Computed values

TlNi3O6 in C2/m, (010) surface, 12.7 Å film | DFT-PBEsol | density of electronic states g(E) within roughly 0.2 eV on either side of the Fermi level 0.439 states/eV per atom | spin polarisation of the electronic states near the Fermi level -33.03 % | largest local magnetic moment (spin contribution) 0.578 μ_B
arsenopyrite-type FeAsSe, (001) surface plane, film thickness 10.8 Å | EV93 | ionisation energy 4.52 eV
TiSc5As6 in C2/m, (010) surface plane, film thickness 17.0 Å | DFT-PBEsol | calculated band gap Eg 0.00 eV
Au6NiPd in I4/mmm, (100) surface plane, film thickness 4.0 Å | hybrid DFT (HSE06) | calculated band gap Eg 0.00 eV
Sc2TiMnSi2 in P-4m2, (001) surface, 7.0 Å film | MS0 (remark: doubtful) | magnetic moment 0.23 μ_B/atom
GaInNb4B2 in P-6m2 | optB88-vdW | density of electronic states g(E) within roughly 0.4 eV on either side of the Fermi level 0.345 states/eV per atom
Rb2TeO2F4 in I4/m, (101) surface, 20.4 Å film | HISS+SOC | electron affinity 1.96 eV
CuNb2 in I4/mcm, (101) surface plane, film thickness 3.8 Å | hybrid DFT (HSE06) (remark: doubtful: it includes the strain energy of another functional's geometry) | surface energy per unit area 2.13 J/m^2
Zr4Sb2AsP in P-3m1, Va(Zr) (q = 0) (3-fold site), 32-site supercell | DFT (r2SCAN) | average outward displacement of the defect's nearest neighbors -0.018 Å | maximum host-atom displacement 0.065 Å
BiRh4Mg5 in P4/mmm, Fe(Rh) (14-fold site), 1-in-16 replacement | DFT (r2SCAN) | cell parameter a 3.201 Å | unit-cell edge length c 16.55 Å | average distance from the impurity site to the 14 nearest atoms 2.917 Å | lattice volume change on a per-atom basis 0.503 %
RuLaBa2O6 in P-1, Lu(Ba), 1-in-6 replacement | DFT (r2SCAN) (remark: not the ground state) | substitutional energy -0.26 eV
Hg4CdS2Se3 in I-4m2, (100) surface plane, film thickness 8.5 Å | DFT (r2SCAN) | electron affinity 4.68 eV
In2GaNSb2 in P3m1 | r²SCAN+D3(BJ)+SOC (remark: doubtful: it includes the strain energy of another functional's geometry) | heat of formation 0.11 eV per atom
Cr3N2 in R-3c, (0001) surface plane, film thickness 7.1 Å | PBEsol+DMFT | calculated band gap Eg 0.00 eV
Ag5Cu2 in C2/m, (100) surface, 4.7 Å film | DFT (r2SCAN) | average nearest-neighbor distance 2.608 Å | film thickness t from the outermost nuclear positions 3.887 Å | closest atom–atom distance 2.451 Å
BaFe2H6 in P6/mmm, (10-11) surface, 12.3 Å film | r²SCAN+rVV10 | magnetic moment 0.57 μ_B/atom
CuPd2Sc3 in P-3m1, Hf(Sc) (next to 1 Cu and 7 Pd), 1-in-18 replacement | hybrid DFT (HSE06) | density of electronic states g(E) within roughly 0.4 eV on either side of the Fermi level 0.532 states/eV per atom
C15 YbFe2 in Fd-3m, neutral H interstitial, 24-atom cell | DFT-PBEsol | maximum host-atom displacement 0.101 Å
Ni9V2Ge in P4/mmm, Va(V) (q = 0), 48-site supercell | r²SCAN+rVV10 | density of electronic states g(E) within roughly 0.4 eV on either side of the Fermi level 0.795 states/eV per atom | spin polarisation of the electronic states near the Fermi level 11.34 % | net magnetic moment of the simulation cell (spin only) 1.175 μ_B | largest local magnetic moment (spin contribution) 0.379 μ_B
RuZr4N2 in Cmcm, Ti(Zr) (next to 2 N and 2 Ru), 1-in-16 replacement | hybrid DFT (HSE06) | substitutional energy 0.30 eV
YPt2Pd3 in R-3m | hybrid DFT (HSE06) (remark: doubtful: it includes the strain energy of another functional's geometry) | heat of formation -0.74 eV per atom
Mg3Y3Pt2Al in P-62m, (10-10) surface, 19.3 Å film | DFT (r2SCAN) (remark: doubtful) | density of electronic states g(E) within roughly 0.2 eV on either side of the Fermi level 0.699 states/eV per atom
Ga7PAs5Sb in Cm | r²SCAN+D3(BJ)-ATM | calculated largest spacing between adjacent energy levels near the Fermi level 0.880 eV | calculated HOMO-LUMO gap 0.880 eV
Zr4I8BrCl3 in Cm | HSE06+D3 | mean interatomic distance between chlorine and its 2 nearest neighbouring atoms 2.523 Å | mean interatomic distance between bromine and its 2 nearest neighbouring atoms 2.670 Å
hexagonal CsVCl3 in P63/mmc, (11-20) surface, 10.8 Å film | PBEsol+DMFT (remark: not the ground state) | maximum long-time d-shell magnetic moment in the paramagnetic phase 2.952 μ_B | largest instantaneous d-electron local moment 3.029 μ_B
Ir4FeRu4 in I4/mmm, (101) surface plane, film thickness 3.4 Å | DFT (r2SCAN) (remark: doubtful) | surface energy per unit area 3.03 J/m^2
Bi2SrO4 in C2/m | GLLB-SC | calculated largest spacing between adjacent energy levels near the Fermi level 4.695 eV | calculated HOMO-LUMO gap 4.695 eV
Al6ScZr in Fm-3m | DFT (LDA) | density of electronic states g(E) within roughly 0.4 eV on either side of the Fermi level 0.345 states/eV per atom
NiRuHfSi2 in I-4m2, (100) surface plane, film thickness 7.6 Å | DFT (r2SCAN) | workfunction 4.60 eV
Ag2ScY3 in P4/mmm, (101) surface plane, film thickness 10.2 Å | r²SCAN+D3(BJ)-ATM | surface energy per unit area 1.33 J/m^2
Pd2SrGe2 in I4/mmm, (100) surface plane, film thickness 6.6 Å | DFT-PBEsol | surface energy per unit area 1.04 J/m^2
WTiMo2Se8 in Pmm2, neutral Mo interstitial, 24-atom cell | r²SCAN+rVV10 | maximum host-atom displacement 2.087 Å